Calculated properties

Calculations on TiO₂ in the rutile structure with Hf occupying 1 of the Ti sites in 8 formula units ((110) film at 0% biaxial strain, space group C2/m, the ideal rutile cell's axes a ≤ b, single domain at 0 K and fixed strain) with r²SCAN+rVV10 with PBEsol's Born charges and ε∞ (remark: this method missed its lab check; for one orientation of the dopants; undoped rutile TiO2 comes out much too soft) yield an average static dielectric constant of 199, a static out-of-plane permittivity of 181, an ε_a(0) of 176, a static relative permittivity along the b axis of 176 and a static relative permittivity along the c axis of 246.
With LDA, we obtain for P21/c HfO₂ with 3.12% of the cations replaced by In and 3.12% by Ta (stress-free, one quasi-random Hf30InTaO64 cell) a direction-averaged clamped-strain static permittivity of 17.7, a minimum principal value of the static relative permittivity tensor at fixed strain of 14.4, a median principal value of the static relative permittivity tensor, constant strain of 18.4 and a highest principal component of the static clamped-strain permittivity of 20.3.
Calculations on Al–Ti co-doped polar o-phase ZrO₂ (Pca2_1) with Al on 12.5% and Ti on 6.25% of cation sites, compensated by vacancies on 3.12% of O sites (stress-free, one quasi-random Zr26Al4Ti2O62 cell) with r²SCAN+rVV10 yield a direction-averaged clamped-strain static permittivity of 24.8, a clamped static relative permittivity along a (long axis) of 20.4, a low-frequency dielectric constant along [010], clamped cell of 26.2 and an ε_cc(0) at fixed strain, c being the polar axis of 27.7.
With r²SCAN+rVV10, we obtain for monoclinic (P21/c) ZrO2 (clamped to the polar phase's (001) plane at -2% biaxial strain, in its own lowest orientation) (remark: not checked against measurements) a direction-averaged clamped-strain static permittivity of 18.8, a static ε^S_33 in the film frame, long axis along the normal and twofold axis in the plane of 16.0, an average ion-clamped dielectric constant ε_∞ of 4.92, a minimum principal value of the static relative permittivity tensor at fixed strain of 15.7, a median principal value of the static relative permittivity tensor, constant strain of 19.8 and a highest principal component of the static clamped-strain permittivity of 20.9.
Calculations on monoclinic Hf₀.₅Zr₀.₅O₂, space group P21/c, with Ce substituted on 12.5% of the cation sublattice (clamped to the polar phase's (001) plane at +2% biaxial strain, in its own lowest orientation, one quasi-random Hf14Zr14Ce4O64 cell) with PBEsol (remark: not checked against measurements) yield a direction-averaged clamped-strain static permittivity of 21.2, a static permittivity normal to the film at fixed strain, with its long axis in the film's plane and its twofold axis in the film's plane of 23.8, an average ion-clamped dielectric constant ε_∞ of 5.40, a minimum principal value of the static relative permittivity tensor at fixed strain of 18.4, a median principal value of the static relative permittivity tensor, constant strain of 21.3 and a highest principal component of the static clamped-strain permittivity of 23.8.
Calculations on monoclinic (P21/c) Hf0.5Zr0.5O2 with Sc on 6.25% of the cation sites and compensating vacancies on 1.56% of the O sites (clamped to the polar phase's (111) plane at -2% biaxial strain, in its own lowest orientation, one quasi-random Hf15Zr15Sc2O63 cell) with PBEsol (remark: not checked against measurements; the monoclinic phase is strongly distorted) yield a direction-averaged clamped-strain static permittivity of 22.2, a low-frequency clamped dielectric constant normal to the film, long axis at about 55° and twofold axis at about 55° to the normal, normal within its acute angle of 22.0, an average ion-clamped dielectric constant ε_∞ of 5.10, a minimum principal value of the static relative permittivity tensor at fixed strain of 17.2, a median principal value of the static relative permittivity tensor, constant strain of 21.8 and a highest principal component of the static clamped-strain permittivity of 27.5.
Calculations on the tetragonal P42/nmc phase of Hf₀.₅Zr₀.₅O₂ with Gd (12.5% of cation sites) and Ti (6.25% of cation sites), charge-balanced by vacancies on 3.12% of the O sublattice (stress-free, one quasi-random Hf13Zr13Gd4Ti2O62 cell) with HSE06 (remark: the same calculation in r2SCAN+rVV10 missed its lab check; the tetragonal cell is distorted, and is tetragonal only on average) yield a direction-averaged clamped-strain static permittivity of 29.9, a minimum principal value of the static relative permittivity tensor at fixed strain of 21.3, a median principal value of the static relative permittivity tensor, constant strain of 32.2 and a highest principal component of the static clamped-strain permittivity of 36.1.
Calculations on rutile TiO2 with 2 Y for Ti and 2 interstitial Li in 8 formula units (lowest arrangement found, stress-free, space group C2, the ideal rutile cell's axes a ≤ b, single domain at 0 K and fixed strain) with LDA (remark: the same calculation in r2SCAN+rVV10 missed its lab check; functionals disagree over twofold along one direction; functionals disagree on how polar it is; the cell is polar, so this may be a frozen ferroelectric's response; undoped rutile TiO2 comes out much too soft) yield an average static dielectric constant of 61.2, an ε_a(0) of 35.4, a static relative permittivity along the b axis of 37.8 and a static relative permittivity along the c axis of 111.
With LDA, we obtain for TiO₂ in the rutile structure ((101) film at -0.5% biaxial strain, space group P21/c, the ideal rutile cell's axes, single domain at 0 K and fixed strain) (remark: the same calculation in r2SCAN+rVV10 missed its lab check; functionals disagree over twofold along one direction; undoped rutile TiO2 comes out much too soft) an average static dielectric constant of 212, a static out-of-plane permittivity of 271, an ε_a(0) of 179, a static relative permittivity along the b axis of 173 and a static relative permittivity along the c axis of 283.
Calculations on polar orthorhombic (Pca21) Hf0.5Zr0.5O2 with Te on 3.12% of the cation sites (stress-free, one quasi-random Zr16Hf15TeO64 cell) with r²SCAN+rVV10 yield a direction-averaged clamped-strain static permittivity of 23.7, a clamped static relative permittivity along a (long axis) of 21.4, a low-frequency dielectric constant along [010], clamped cell of 25.6 and an ε_cc(0) at fixed strain, c being the polar axis of 24.0.
Calculations on vacancy-compensated Yb-doped ZrO₂ (monoclinic, P21/c) with 6.25% Yb on cation sites and 1.56% vacancies on O sites (stress-free, one quasi-random Zr30Yb2O63 cell) with r²SCAN+rVV10 yield a direction-averaged clamped-strain static permittivity of 19.4, a minimum principal value of the static relative permittivity tensor at fixed strain of 16.0, a median principal value of the static relative permittivity tensor, constant strain of 20.3 and a highest principal component of the static clamped-strain permittivity of 21.7.
With r²SCAN+rVV10, we obtain for polar orthorhombic (Pca21) ZrO2 with Sc on 12.5% of the cation sites and Nb on 12.5% of the cation sites (stress-free, one quasi-random Zr24Sc4Nb4O64 cell) a direction-averaged clamped-strain static permittivity of 26.6, a clamped static relative permittivity along a (long axis) of 22.7, a low-frequency dielectric constant along [010], clamped cell of 28.5 and an ε_cc(0) at fixed strain, c being the polar axis of 28.6.